With WC, we obtain for the (001) surface of La2BiTe (I41/amd) (9.7 Å film) (remark: doubtful) a work function Φ of 3.33 eV.

With r²SCAN, we obtain for the (110) face of Ag3Au2Pd2 (C2/m) (3.7 Å thin film) a work function Φ of 4.62 eV.

Calculations on the (100) face of Si2Ta2V (P4/mbm) (12.9 Å thin film) with r²SCAN yield a work function Φ of 4.43 eV.

Calculations on the (0001) face of elemental mercury (P6_3/mmc) (13.3 Å thin film) with r²SCAN (remark: doubtful) yield a work function Φ of 4.58 eV. Measurements on Hg (solid, R-3m) find a work function of 4.49 eV.

Calculations on the (11-20) surface of Nb4InC2P (P-6m2) (4.8 Å film) with HSEsol yield a work function Φ of 4.02 eV.

With LDA, we obtain for the (0001) face of Zn3Zr (P6_3/mmc) (8.6 Å thin film) a work function Φ of 4.11 eV.

With HSE03, we obtain for the (11-20) face of AgAuPdSn (P3m1) (6.2 Å thin film) a work function Φ of 4.39 eV.

Calculations on the (10-10) face of AuPdSb2 (P-3m1) (14.7 Å thin film) with HSE06 yield a work function Φ of 4.65 eV.

With SG4, we obtain for the (010) surface of PdCu5Zn6 (Cmmm) (5.7 Å film) a work function Φ of 4.34 eV.

Calculations on a two-dimensional (2D) nanosheet of S2SeSn2Te (Pm) (1L) with PBEsol+D3(BJ) (remark: doubtful) yield a work function Φ of 5.70 eV.

Calculations on the (110) face of Al4GaPt (I4_1/amd) (10.5 Å thin film) with r²SCAN yield a work function Φ of 4.56 eV.

With HSE06, we obtain for W replacing vanadium in a sheet of PdTe6V2 (substitution level 1/6) (remark: doubtful: this k-mesh is coarse for a metal) a work function Φ of 4.78 eV.

Calculations on the (10-10) face of AuRh4Ti3 (R-3m) (6.3 Å thin film) with WC yield a work function Φ of 3.87 eV.

Calculations on a (100) film of ZrVSb (about 8 Å thick (on the ordered crystal's own axes), with Bi for the outermost Sb) with PBEsol yield a work function Φ of 4.11 eV.

Calculations on the (100) face of Al5Cu3 (C2/m) (4.6 Å thin film) with PBEsol yield a work function Φ of 4.28 eV.

Calculations on the (001) face of Mo5Nb6Ru (Immm) (20.3 Å thin film) with PBEsol yield a work function Φ of 4.57 eV.

Calculations on the (10-10) face of Al3PdRh2Zr3 (P-62m) (6.2 Å thin film) with PBEsol yield a work function Φ of 3.77 eV.

Calculations on the (100) surface of BaAl2Sn2 (I4/mmm) (4.7 Å film) with r²SCAN yield a work function Φ of 3.81 eV.

Calculations on the (100) face of CuIr2Nb (I4/mmm) (7.9 Å thin film) with optB86b-vdW yield a work function Φ of 4.83 eV.

Calculations on the (001) face of O5Sc4 (I4/m) (6.5 Å thin film) with PBEsol yield a work function Φ of 1.57 eV.

Calculations on the (0001) face of Al2Pd3Zn2 (R-3m) (13.6 Å thin film) with PBEsol yield a work function Φ of 4.31 eV.

Calculations on the (001) face of Ru2Si (C2/m) (10.8 Å thin film) with PBEsol yield a work function Φ of 4.76 eV.

Calculations on the (110) surface of Hf2AgCu (P4mm) (9.4 Å film) with r2SCAN+SOC yield a work function Φ of 4.29 eV.

Calculations on the (001) face of AuNi (P4/nmm) (20.8 Å thin film) with PBEsol yield a work function Φ of 5.09 eV.